Computed values

compound	space group	theory	mean atomic volume [Å³/atom]
ZrRhNiIn	F-43m	r2SCAN+rVV10	16.1